Within r²SCAN, Ba3Y2F12 [P4/mbm] is found to have a hole mass (in the ab plane) of 13 m_e and a hole mass (along c) of 26 m_e. Na2AcIrH8 [P-3m1] was studied in r²SCAN, where its hole mass (in the ab plane) equals 0.41 m_e.